HISS gives trigonal Ga2Al2As3Sb (space group No. 156) a S-wave velocity of the polycrystalline material of 3.124 km s⁻¹ and a θ_D from the mean sound velocity of 357.9 K. rVV10 predicts that cubic germanium tetrahydride (GeH4) (space group No. 217) (at a pressure of 1 GPa) has a direction-averaged hole mass m_h (harmonic mean) of 0.837 m_0. GFN1-xTB (tight binding) predicts that monoclinic Ti8C2N3 (space group No. 12) (under biaxial strain of +1.5% in the (001) plane, other dimensions fixed) has an E_strained − E_unstrained of 8.251 meV atom⁻¹ and an average in-plane normal stress (+ tensile, − compressive) of 6.649 GPa. WC gives As3Se3O (space group P63/m) (remark: doubtful) a density of states within about 0.4 eV of the Fermi energy of 0.246 states/eV per atom. r²SCAN+rVV10 gives tetragonal YIrFeB2 (space group No. 119) a density of states within about 0.2 eV of the Fermi energy of 0.371 states/eV per atom. r²SCAN gives orthorhombic PtSiGe (space group No. 74) a formation energy per atom of -0.35 eV atom⁻¹. HSE06 predicts that Ga4AlP2As3 (space group Imm2) (+2.4% biaxial strain in the (010) plane) has an onset of the high-absorption region (α ≥ 10/μm) of 2.709 eV, a reflectance at 589 nm of 30.68 %, a RI at 589 nm of 3.482, an extinction coefficient at 589 nm of 0.037, a RI at 193 nm of 1.812 and an extinction coefficient at 193 nm of 2.862. PET-OMat-S (machine-learned potential) gives NbCu2Co (space group P4/mmm) a softest optical mode frequency at q = 0 (negative if unstable) of 100.3 cm^-1.